Calculated properties

compound	symmetry	case	theory	remark	result
GeTe	P3m1, trigonal	-	rVV10	-	DOS within ~0.4 eV of EF 0.122 states/eV per atom
As4Se3	R-3m, rhombohedral	-	DFT (LDA)	doubtful: it relaxed to a cell whose proportions differ from the given one's by over 8%	lowest optical-branch frequency at the BZ center (negative for an imaginary mode) 45.77 1/cm
SnGe5C2	R3m	-	PET-MAD-S 1.6 (machine-learned potential)	-	c44 30.61 GPa; VRH Poisson's ratio 0.267; polycrystalline longitudinal elastic wave velocity vl 4.962 km/s; polycrystalline shear wave velocity 2.797 km/s; elastic Debye temperature θD 349.3 K
HfPd2Cu	I4/mmm, tetragonal	-	HISS	-	calculated Eg 0.00 eV
V4CN3	P2/m, monoclinic	on the lattice of Nb4CN3	DFT (r2SCAN)	-	mean nearest-neighbor separation 2.185 Å; average nearest-neighbor distance at the 6-coordinate V site 2.216 Å
AgAlSSe	I212121, orthorhombic	-	PET-MAD-S 1.6 (machine-learned potential)	-	lowest optical-branch frequency at the BZ center (negative for an imaginary mode) 13.33 1/cm
CrB-type YSi	-	-	CHGNet 0.3.0 (machine-learned potential)	-	volume per atom 21.7 A^3/atom
Al4NSb3	I-42m, tetragonal	+1.5% uniaxial strain along [110]	DFT (PBEsol)	without LO-TO splitting	highest phonon wavenumber at q = 0 (without LO–TO splitting) 561 1/cm
Ga3Al2PAs4	R3m, rhombohedral	-0.8% uniaxial strain along [11-20]	hybrid DFT (HSE06)	without LO-TO splitting	highest phonon wavenumber at q = 0 (without LO–TO splitting) 390 1/cm
Au4SnSb	P4mm, tetragonal	-	DFT (LDA)	-	volume per atom 19.7 A^3/atom
TiCd2	P4/nmm, tetragonal	on the lattice of TiAg2	vdW-DF-C09	-	DOS within ~0.2 eV of EF 0.633 states/eV per atom
AgCN	P6mm	-	HSE06+D3	-	lowest optical-branch frequency at the BZ center (negative for an imaginary mode) 159.9 1/cm